Calculated properties

Ta2C (P-3m1), Pt migration by the vacancy mechanism, on Ta's site, paired with a vacancy of Ta / r2SCAN / QTAIM (Bader) net atomic charge of Pt at the saddle point: -1.35 e / μ(Pt) at the transition state: 0 μ_B / relaxation volume at the saddle point: -5.4 Å3 / minimum Pt-C distance at the transition state: 2.25 Å / minimum Pt-Ta distance at the transition state: 2.65 Å
trigonal Ta₂N (P-31m), Pt diffusing by the vacancy mechanism, on the Ta sublattice, in a pair with one Ta vacancy / r2SCAN / QTAIM (Bader) net atomic charge of Pt at the saddle point: -1.13 e / μ(Pt) at the transition state: 0 μ_B / relaxation volume at the saddle point: 0.1 Å3 / minimum Pt-N distance at the transition state: 2.31 Å / minimum Pt-Ta distance at the transition state: 2.62 Å